Calculated properties

formula	symmetry	theory	result
Sr4CaSi3	I4/mcm	r²SCAN	√⟨v_F²⟩ 1.82 10⁵ m/s; a-axis plasma energy ħω_p 0.50 eV; ħω_p,b 0.50 eV; ω$_{p}$ (E ∥ c) 0.43 eV
Y2Rh3Ge	R-3m	r²SCAN	√⟨v_F²⟩ 4.97 10⁵ m/s; a-axis plasma energy ħω_p 3.48 eV; ħω_p,b 3.48 eV; ω$_{p}$ (E ∥ c) 5.74 eV
Sr4Se3	R-3m	r²SCAN	√⟨v_F²⟩ 2.77 10⁵ m/s; a-axis plasma energy ħω_p 1.23 eV; ħω_p,b 1.23 eV; ω$_{p}$ (E ∥ c) 0.50 eV
BiGe$_{4}$Te$_{5}$	Immm	r²SCAN	√⟨v_F²⟩ 7.02 10⁵ m/s
SrRh$_{3}$As$_{2}$	C2/m	r²SCAN	√⟨v_F²⟩ 2.85 10⁵ m/s; a-axis plasma energy ħω_p 2.22 eV; ħω_p,b 3.06 eV; ω$_{p}$ (E ∥ c) 1.46 eV
Ba$_{2}$Ge$_{3}$	Cmcm	r²SCAN	√⟨v_F²⟩ 4.44 10⁵ m/s; a-axis plasma energy ħω_p 2.41 eV; ħω_p,b 1.23 eV; ω$_{p}$ (E ∥ c) 4.76 eV
Y$_{5}$Ge$_{2}$Sb$_{2}$	Cmce	r²SCAN	√⟨v_F²⟩ 2.09 10⁵ m/s; a-axis plasma energy ħω_p 1.48 eV; ħω_p,b 1.95 eV; ω$_{p}$ (E ∥ c) 1.95 eV
Ti2Ge3	Cmce	r²SCAN	√⟨v_F²⟩ 2.97 10⁵ m/s; a-axis plasma energy ħω_p 2.49 eV; ħω_p,b 1.62 eV; ω$_{p}$ (E ∥ c) 2.98 eV
Sr$_{2}$Au$_{3}$Sb	Fmmm	r²SCAN	√⟨v_F²⟩ 5.48 10⁵ m/s; a-axis plasma energy ħω_p 0.91 eV; ħω_p,b 3.76 eV; ω$_{p}$ (E ∥ c) 3.93 eV
LaNi$_{3}$Ge$_{2}$	P6$_{3}$/mmc	r²SCAN	√⟨v_F²⟩ 4.88 10⁵ m/s; a-axis plasma energy ħω_p 5.03 eV; ħω_p,b 5.03 eV; ω$_{p}$ (E ∥ c) 3.77 eV
V3Re2Ge	P63/mmc	r²SCAN	√⟨v_F²⟩ 2.65 10⁵ m/s; a-axis plasma energy ħω_p 3.02 eV; ħω_p,b 3.02 eV; ω$_{p}$ (E ∥ c) 2.36 eV
HfZrPt$_{6}$	P4/mmm	r²SCAN	√⟨v_F²⟩ 7.14 10⁵ m/s; a-axis plasma energy ħω_p 2.20 eV; ħω_p,b 2.20 eV; ω$_{p}$ (E ∥ c) 2.21 eV